a-InGaZnO₄ cooled at a rate of 3 × 10¹² K/s, O atom (bonded to 2 In, 1 Ga and 1 Zn; to 2 In and 2 Zn without the defect; 2.67 Å from the defect) at interstitial H (charge -1; as H on metal; nearest metals In at 1.9 Å, Zn at 1.9 Å, Zn at 2.5 Å, In at 3.2 Å and In at 3.3 Å); r2SCAN (remark: not checked against measurements; a learned potential made the glass; usually not the lowest form at this charge; includes a lasting rearrangement of the glass; without the cell's charged background, about 0.2 eV higher per unit of positive charge; with the core hole its sign may differ); initial-state O 1s binding energy relative to the average for oxygen in the defect-free film: -0.21 eV; initial-state chemical shift of the O 1s XPS binding energy from the same atom's defect-free value: -0.02 eV